First-principles data

Crystal  Symmetry  Case  Theory  Remark  Result
Fe2PdNi6  C2/m  (0 0 1) surface, 21.4 Å thick layer  PBEsol  -  density of states within about 0.2 eV of the Fermi level 1.157 states/eV per atom; spin polarisation near the Fermi level -72.45 %; largest spin moment on one atom 2.857 μB
MgGa5  C2/m  (1 1 0) surface, 11.0 Å thick layer  PBEsol  doubtful  density of states within about 0.2 eV of the Fermi level 0.370 states/eV per atom